Calculated properties

At the DFT (PBEsol) level, K₂Sc₆Te₉ (P6̄2m, No. 189) shows a resistivity ρ at 300 K of 62 μΩ·cm.